| Formula | Space group | Method | Crystal density [g/cm³] | Decomposition energy ΔEd (compound minus competing phases) [meV atom⁻¹] | Cohesive energy [eV/atom] | N(EF) [per eV per atom] |
|---|---|---|---|---|---|---|
| Sc₆SeS₅ | C2/m | r2SCAN meta-GGA | 3.88 | 31 | 5.51 | 0.47 |